First-principles data

formula  space group  method  shear modulus μ [GPa]  Young's modulus [GPa]  experimental value
HfWC2  P63/mmc  r2SCAN  224.4  546  -
Ta3W  P4/mmm  r2SCAN  68  184  -
Zn2Ti3O8  P63mc  r2SCAN  56  151  -
Fe14CoGe  Cmmm  r2SCAN  74  195  -
Co3MoN4  Pmn21  r2SCAN  43  116  -
Pt5CuIn4  Pmm2  BEEF-vdW  42  113  -
LaIBr  R3m  r2SCAN+D4  10  24  -
TaMo2O6  P-421m  r2SCAN+U  95  252  -
In2Tc2O7  Fd-3m  r2SCAN  89  234  -
Fe4CoB3  I4/mcm  r2SCAN  136  339  -
ZnMo3N6  R3m  r2SCAN  158  405  -
Co8Ni6Pd3Cu11  P4/mmm  r2SCAN  77  203  -
Lu2SiBr2  P-3m1  r2SCAN+D4  16  41  -
Ba2GaSbO6  Fm-3m  r2SCAN  90  227  -
Ca3Pm3TlSnN2  R-3m  r2SCAN+rVV10  56.9  135  -
Ni3(AsO4)2  R-3m  r2SCAN+U  76  198  -
Al2WO6  P42/mnm  r2SCAN  144  361  -
Co4Pd12S7  I-43m  r2SCAN  40  109  -
Cu2MgO4  Fd-3m  r2SCAN  66  176  -
vivianite-type Mg3(PO4)2·8H2O  -  r2SCAN+rVV10  33  82  -
Cs10MnGa9O20(OH)4  P1  r2SCAN+rVV10  17  46  -
Ti3VN5  Cm  PBEsol  166  396  -
Sc5Pd2Sb  I4/mcm  PBEsol  27  74  -
Pd3Cu4Ag  Im-3m  r2SCAN  51  139  -
Cs3SiSe3  C2/m  r2SCAN  10  25  -
CdZr2O2  I4/mmm  r2SCAN  74  184  -
V2Fe4Si5  Ibam  r2SCAN  111  276  -
CoRhSi  Cmcm  r2SCAN  86  228  -
Li5AsO  C2/m  r2SCAN+rVV10  40  92  -
R8 Ge  R-3  r2SCAN  53  125  Ge (Fd-3m): shear modulus = 52 GPa (300 K), Young's modulus = 131.6 GPa (isotropic aggregate from single-crystal elastic data)
La2Er2Mg2InAl  Fmm2  r2SCAN  20  52  -
B2O3  Cc  r2SCAN  164  381  B2O3 (amorphous): shear modulus = 6.4 GPa (solid-like (unrelaxed) modulus of the glass), Young's modulus = 17.4 GPa (293 K)